{"formula": "La₅Sb₄Te(0 1 0) surface", "sg": "Immm", "xc": "r2SCAN+rVV10", "surface energy [J/m2]": 0.7}
{"formula": "zinc-blende BeSe", "sg": "F-43m", "xc": "G0W0@r2SCAN", "electrons' onset of fast impact ionisation by G0W0 [eV]": 9.14, "computed band gap by G0W0, as the ionisation rates use it [eV]": 4.26, "holes' onset of fast impact ionisation by G0W0 [eV]": 12.5, "lifetime of electrons 15 eV above the conduction bottom by G0W0 [fs]": 0.74, "experiment": "band gap = 4.2 eV"}
{"formula": "Sr2BeO3", "sg": "Cmce", "xc": "r2SCAN", "lattice thermal conductivity along a at 300 K by the Boltzmann equation in r2SCAN [W/(m K)]": 4.14, "lattice thermal conductivity along b at 300 K by the Boltzmann equation in r2SCAN [W/(m K)]": 2.88, "lattice thermal conductivity along c at 300 K by the Boltzmann equation in r2SCAN [W/(m K)]": 3.50, "free path beyond which half of the heat is carried at 300 K by the Boltzmann equation in r2SCAN [nm]": 22.4, "mean lattice thermal conductivity with one isotope of each element at 300 K by the Boltzmann equation in r2SCAN [W/(m K)]": 3.51, "share of the heat-carrying phonons' scattering that is by four-phonon collisions at 300 K by the Boltzmann equation in r2SCAN [%]": 8.0}
{"formula": "Sr₄(CN₂)N₂", "sg": "Pnma", "xc": "r2SCAN", "bulk modulus [GPa]": 51}
{"formula": "Hf₂Pd₂Au", "sg": "I4/mmm", "xc": "r2SCAN, with independent particles", "film's extinction coefficient k at 365 nm": 1.82, "film's refractive index n at 365 nm": 3.25}
{"formula": "Cu₂Sc₂O₅", "sg": "Pna2₁", "xc": "HSE06, on the structure from r2SCAN+U", "electronic permittivity": 4.36}
{"formula": "orthorhombic CaHfO₃", "sg": "Pnma", "xc": "HSE06", "computed least direct gap [eV]": 6.15, "computed band gap with spin-orbit coupling [eV]": 6.09}
{"formula": "BaZnF₄", "sg": "Cmc2₁", "xc": "rev-vdW-DF2", "computed band gap [eV]": 4.7}
{"formula": "La2ReO5", "sg": "I4/m", "xc": "HSE06", "computed band gap [eV]": 2.1}
{"formula": "Mo2Si4O7(PO4)4", "sg": "P-1", "xc": "r2SCAN+U", "free path beyond which half of the heat is carried at 300 K by the Boltzmann equation in r2SCAN+U [nm]": 2.4, "share of the heat-carrying phonons' scattering that is by four-phonon collisions at 300 K by the Boltzmann equation in r2SCAN+U [%]": 32.8}
{"formula": "RaMnPF", "sg": "P4/nmm", "xc": "r2SCAN", "bulk modulus [GPa]": 54}
{"formula": "BaSr₂Au₂", "sg": "P2₁/m", "xc": "r2SCAN", "shear modulus [GPa]": 12, "Young's modulus [GPa]": 32}
{"formula": "chalcopyrite ZnGeSb₂", "xc": "r2SCAN", "shear modulus [GPa]": 32, "Young's modulus [GPa]": 80}
{"formula": "B2 DyAl", "xc": "r2SCAN", "phonon-limited resistivity at 300 K along the best direction in r2SCAN, with any correction for spin-orbit coupling [μΩ cm]": 22.83}
{"formula": "rhombohedral perovskite PrAlO₃", "xc": "r2SCAN+rVV10", "density [g/cm³]": 6.73, "energy above competing phases [meV/atom]": -122}
{"formula": "CoAl₅", "sg": "I4/mcm", "xc": "r2SCAN", "computed band gap [eV]": 0.0}
{"formula": "Cu₂MgSiSe₂S₂", "sg": "C2", "xc": "strained cells' levels (r2SCAN, without spin-orbit coupling)", "holes' deformation potential [eV]": 0.6}
{"formula": "Hf₄CN₃", "sg": "R3̄m", "xc": "phonons alone in PBEsol, at 300 K", "mean free path of electrons at 300 K [nm]": 7.4}
{"formula": "GaIrO4", "sg": "I41md", "xc": "r2SCAN", "density [g/cm³]": 8.72, "energy above competing phases [meV/atom]": -7, "cohesive energy [eV/atom]": 4.88, "states at Fermi level [per eV per atom]": 0.11}
{"formula": "Sr₅Ag₂O₈", "sg": "I4/mmm", "xc": "r2SCAN", "lattice thermal conductivity in its best direction at 300 K by the Boltzmann equation in r2SCAN [W/(m K)]": 4.99}
{"formula": "Cu6Zn2Ge", "sg": "Cmcm", "case": "(010) surface", "xc": "r2SCAN", "work function [eV]": 4.6}
{"formula": "HgPb₂Sb₂", "sg": "R3̄m", "case": "wavelength: 633, thickness: 10", "xc": "r2SCAN", "yellowness b*": -4, "chroma C*": 5, "share of sunlight that a flat surface absorbs [%]": 19, "transmittance of daylight through a film 10 nm thick [%]": 19, "width of the hyperbolic range of photon energy [eV]": 0.00, "contrast of the reflectance between polarisations at 633 nm [points]": 14}
{"formula": "Na₄Sc₃InSi₈O₂₄", "sg": "P2", "xc": "r2SCAN", "shear modulus [GPa]": 62, "Young's modulus [GPa]": 157}
{"formula": "Mn4FeGa", "sg": "C2/m", "xc": "r2SCAN", "formation energy [eV/atom]": -0.1}